First-principles data

CaYNi₄In₂ (space group Pmm2); DFT (r2SCAN); colour CIELAB (L*) 80; colour CIELAB (a*) 3; colour CIELAB (b*) 5; colour CIELAB (C*) 6
PrScSi (space group I4/mmm); DFT (r2SCAN); colour CIELAB (L*) 74; colour CIELAB (a*) 2; colour CIELAB (b*) 0.00; colour CIELAB (C*) 2
A15 Ta₃Sn; DFT (r2SCAN); colour CIELAB (L*) 79; colour CIELAB (a*) 0.00; colour CIELAB (b*) 4; colour CIELAB (C*) 4
Ca₄Pt₇Ge₆ (space group Im3̄m); DFT (r2SCAN); colour CIELAB (L*) 81; colour CIELAB (a*) -10; colour CIELAB (b*) 8; colour CIELAB (C*) 13
Tb₂Ni₂Sn (space group P4/mbm); DFT (r2SCAN); colour CIELAB (L*) 78; colour CIELAB (a*) 2; colour CIELAB (b*) 0.00; colour CIELAB (C*) 2
ZrPd₅In₄ (space group P4/mmm); DFT (r2SCAN); colour CIELAB (L*) 77; colour CIELAB (a*) 7; colour CIELAB (b*) 9; colour CIELAB (C*) 11
Ca2Pt4ZnGa3 (space group P-4m2); DFT (r2SCAN); colour CIELAB (L*) 84; colour CIELAB (a*) -1; colour CIELAB (b*) 6; colour CIELAB (C*) 6
Th₃Ir₂Ge₄ (space group C2/m); DFT (r2SCAN); colour CIELAB (L*) 74; colour CIELAB (a*) 1; colour CIELAB (b*) -1; colour CIELAB (C*) 1